Simulation summary

[HSE06] beta-silicon nitride, substitutional C impurity at the N site neighboring O at an interstitial site, charge +2, spin 1/2, on the N site with 3 Si at a mean 1.73 Å, about C1 symmetry, nucleus: N with 3 Si at 1.70 to 1.77 Å, 2.87 Å from the atom with the most spin: principal component of A(¹⁴N) with the smallest absolute value = 5.36 MHz, ¹⁴N HFC principal value Aii (second largest in magnitude) = 5.43 MHz, largest-magnitude principal component of the nitrogen-14 hyperfine interaction = 10.9 MHz, core-polarization correction to the ¹⁴N Fermi-contact hyperfine coupling = -1.58 MHz